crystal; system; functional; remark; initial-state O 1s binding energy relative to the average for oxygen in the defect-free film [eV]; initial-state oxygen 1s core-electron binding energy minus that of the same atom without the defect [eV]
InGaZnO4 in the amorphous phase; "O atom (bonded to 1 In, 2 Ga and 1 Zn; 3.20 Å from the defect) at an O vacancy holding one H (charge -1; as H on metal; the missing O was bonded to 1 In, 1 Ga and 2 Zn; nearest metals Zn at 1.9 Å, Zn at 2.1 Å, In at 2.7 Å, Ga at 2.7 Å and Zn at 3.1 Å)"; DFT-r2SCAN; "not checked against measurements; a learned potential made the glass; metals trap two of the electrons, and in HSE06 such forms are almost never as stable as charge +1; without the cell's charged background, about 0.2 eV higher per unit of positive charge; with the core hole its sign may differ"; 0.86; 0.46
Ga2O3 in the amorphous phase; "O atom (bonded to 3 Ga; 3.53 Å from the defect) at interstitial H (charge +1; as a hydroxyl; nearest metals Ga at 2.5 Å, Ga at 2.6 Å, Ga at 2.9 Å, Ga at 3.0 Å and Ga at 3.3 Å)"; DFT-r2SCAN; "not checked against measurements; a learned potential made the glass; without the cell's charged background, about 0.2 eV higher per unit of positive charge; with the core hole its sign may differ"; 0.21; 0.11
a-In-Ga-O (cation ratio In:Ga = 3:1); "O atom (bonded to 2 In and 2 Ga; to 1 In and 2 Ga without the defect; 2.66 Å from the defect) at an O vacancy holding two H (charge 0; as two H on metals; the missing O was bonded to 1 In and 2 Ga; nearest metals Ga at 1.9 Å, Ga at 2.0 Å, In at 2.3 Å, In at 3.2 Å and Ga at 3.2 Å)"; DFT-r2SCAN; "not checked against measurements; a learned potential made the glass; with the core hole its sign may differ"; 0.45; 0.03
In-Ga-Zn oxide (amorphous, 2:2:1 metal atomic ratio); "O atom (bonded to 1 In, 1 Ga and 1 Zn; to 2 In, 1 Ga and 1 Zn without the defect; 3.03 Å from the defect) at interstitial H (charge -1; as a hydroxyl; nearest metals Zn at 2.3 Å, Zn at 2.4 Å, Ga at 2.7 Å, Zn at 2.7 Å and Ga at 2.7 Å)"; DFT-r2SCAN; "not checked against measurements; a learned potential made the glass; the structure isn't a minimum in HSE06; metals trap two of the electrons, and in HSE06 such forms are almost never as stable as charge +1; without the cell's charged background, about 0.2 eV higher per unit of positive charge; with the core hole its sign may differ"; -0.45; 0.00
In-Ga-Zn oxide (amorphous, 1:2:1 metal atomic ratio); "O atom (bonded to 1 In, 1 Ga and 1 Zn; to 2 In, 1 Ga and 1 Zn without the defect; 3.67 Å from the defect) at interstitial H (charge -1; as a hydroxyl; nearest metals In at 2.6 Å, Ga at 2.6 Å, In at 2.6 Å, Ga at 2.9 Å and Ga at 3.3 Å)"; DFT-r2SCAN; "not checked against measurements; a learned potential made the glass; metals trap two of the electrons, and in HSE06 such forms are almost never as stable as charge +1; includes a lasting rearrangement of the glass; without the cell's charged background, about 0.2 eV higher per unit of positive charge; with the core hole its sign may differ"; -0.33; -0.72
amorphous In-Ga-Zn oxide (In:Ga:Zn = 1:3:2); "O atom (bonded to 2 Ga and 1 Zn; 3.07 Å from the defect) at an O vacancy (charge 0; the missing O was bonded to 1 In and 3 Ga; nearest metals Ga at 1.4 Å, Ga at 1.5 Å, Ga at 2.4 Å, In at 2.4 Å and Ga at 3.2 Å)"; DFT-r2SCAN; "not checked against measurements; a learned potential made the glass; with the core hole its sign may differ"; 0.33; -0.30
In-Ga-Zn oxide (amorphous, 5:1:3 metal atomic ratio); "O atom (bonded to 2 In and 2 Zn; 3.85 Å from the defect) at interstitial H (charge +1; as a hydroxyl; nearest metals Zn at 2.2 Å, Ga at 2.4 Å, In at 2.5 Å, In at 2.8 Å and In at 2.9 Å)"; DFT-r2SCAN; "not checked against measurements; a learned potential made the glass; without the cell's charged background, about 0.2 eV higher per unit of positive charge; with the core hole its sign may differ"; -0.05; -0.05
In-Ga-Zn oxide (amorphous, 3:1:2 metal atomic ratio); "O atom (bonded to 1 In, 1 Ga and 1 Zn; 3.42 Å from the defect) at interstitial H (charge +1; as a hydroxyl; nearest metals Zn at 2.2 Å, Ga at 2.5 Å, Ga at 2.8 Å, Zn at 2.8 Å and In at 3.0 Å)"; DFT-r2SCAN; "not checked against measurements; a learned potential made the glass; without the cell's charged background, about 0.2 eV higher per unit of positive charge; with the core hole its sign may differ"; 0.20; 0.49